With DFT (PBEsol), we obtain for a (010) slab of zirconium monosilicide (film thickness ~8 Å) a density of states N(E) averaged over approximately E<sub>F</sub> ± 0.2 eV of 0.477 states/eV per atom. With MACE-MPA-0+D3(BJ) (machine-learned potential), we obtain for Sn3Ge2SiN8 [Pm] a Voigt–Reuss–Hill shear modulus of 42.98 GPa, an E<sub>Hill</sub> of 118.0 GPa, a Voigt-Reuss-Hill Poisson ratio ν<sub>VRH</sub> of 0.372 and a theoretical Vickers hardness (H<sub>v</sub>, empirical model) of 6.490 GPa. With DFT (PBEsol), we obtain for the (0001) facet of ilmenite-type LN [R-3] (14.2 Å thick film) a theoretical smallest direct gap of 3.970 eV. In experiments on bulk LiNbO3 (R3c), the smallest direct gap is 3.8 eV (single crystal, optical absorption). Calculations on substitutional arsenic on the tellurium site (next to 3 Sb) in a sheet of BiSbSTe<sub>2</sub> (doped with 7.14% arsenic) with HSE06 hybrid DFT (remark: doubtful: the k-mesh, or the interpolation on it, may be too coarse) yield a theoretical widest gap in the density of states around E<sub>F</sub> of 1.008 eV, a theoretical energy separation between the highest filled and lowest empty states of 0.032 eV, a total magnetic moment per cell of 1 μB and a largest atomic spin magnetic moment of 0.067 μB.